Task: estimate the r²SCAN+rVV10 result for the reaction Zn-O + HF → Zn-F + H-O of one molecule with one Zn-O bond in non-crystalline Zn2SiO4 (reacting Zn–O bond of 2.04 Å, one selected for a low-lying TS, attacked Zn 5-fold coordinated by O, leaving O with 1 Si and 2 Zn neighbours at 104° and 125° to the bond, product state) (remark: a learned potential made the glass; other bonds change too; the molecule falls apart with no barrier).
Answer: Zn···O separation of the attacked centre and the leaving atom 2.60 Å, Zn···F separation of the attacked centre and the guest molecule's F 2.04 Å, F(molecule)–H(transferred) distance 1.57 Å and distance of the transferred hydrogen atom from the leaving oxygen atom 1.00 Å